{"compound": "LiNbSeS", "space_group": "Pnma", "method": "HSE06", "calculated Eg [eV]": 1.1}